First-principles data

Calculations on an inhibitor layer of (3-aminopropyl)triethoxysilane (bound by APTES + H* → SiC7H18NO2* + C2H6O) on a-HfO₂ (6.7 OH/nm²) (1.19 nm² of surface per supercell) with optB88-vdW//r²SCAN+rVV10 (remark: r2SCAN+rVV10 missed its lab check on layers' densities and losses; one patch of a glass that a learned potential made) yield a saturation coverage (until sites run out or further molecules gain over 1.1 eV less than the first) of 1.7 molecules per nm².